At the r2SCAN level, a neutral native Au interstitial in InAu3Zr4 (P4/mmm) (32 atoms per supercell) shows a maximum displacement of a host atom from its unrelaxed position of 1.551 Å.
According to r2SCAN+rVV10, a Cu-for-Ag substitution in chalcopyrite-type FeAgS2 (on 1 of 16 sublattice sites) has a net spin magnetization integrated over the cell of 0.000 μB and a largest single-site spin moment (m_max) of 3.462 μB.
According to HSE06, the In2ZnPdPt2Hf3(010) surface (Amm2) (slab thickness = 12.9 Å) (remark: doubtful: it includes the strain energy of another functional's geometry) has a surface formation energy of 1.86 J m-2.
According to r2SCAN, W2FeB2 (P4/mbm) (remark: doubtful: it includes the strain energy of another functional's geometry) has a ΔHf of -0.35 eV/atom.
At the PET-MAD-S 1.6 (machine-learned potential) level, TiGeSe4 (I41/a) shows a single-crystal elastic constant C44 of 17.49 GPa, a highest Γ-point phonon frequency of the simulation cell of 252.1 1/cm, a Voigt-Reuss-Hill Poisson ratio ν_VRH of 0.362, a speed of sound (longitudinal, polycrystalline) of 4.611 km/s, a vt (polycrystal) of 2.143 km/s and an elastic-constant Debye temperature TD of 258.2 K.
At the vdW-DF-cx level, an ultrathin sheet of Na2H6PtO6 (P-3) (1-layer) shows a valence band maximum below the vacuum level of 4.99 eV.
According to MACE-MPA-0 (machine-learned potential), a neutral Pt vacancy (next to 5 S and 1 Te) in a sheet of Pt3TeS5 (27-atom cell, from the pure elements) has a defect formation energy of 2.53 eV.
At the HSE06 level, a Te-for-vanadium substitution in V2Ba3O8 (R-3m) (12.5% Te doping) shows a net spin magnetization integrated over the cell of 1 μB and a largest single-site spin moment (m_max) of 0.204 μB.
At the r2SCAN+D3(BJ) level, an ultrathin sheet of ordered Zr0.75Ti0.25Te2 (R-3m) (2-layer) shows a calculated bandgap of 0.00 eV.
At the r2SCAN level, the (11-20) surface of Fe2CoNi (R3m) (7.4 Å film) (remark: doubtful: the cells may differ in a second way, such as a distortion that only some of them made, so their differences needn't come from the stated change) shows an average nearest-neighbor distance of 2.380 Å, a film thickness (nucleus to nucleus) of 6.539 Å and a minimum nearest-neighbour distance of 2.291 Å.
At the r2SCAN level, a neutral O interstitial in KIBr6 (P-1) (24-atom cell) shows a calculated widest band gap in the vicinity of the Fermi level of 2.081 eV and a calculated HOMO-LUMO energy gap ΔEHL of 2.081 eV.
At the HSE06 level, a Co-for-Nb substitution in layered NbLiO2 (5.56% Co doping) (remark: doubtful) shows a calculated widest band gap in the vicinity of the Fermi level of 0.820 eV.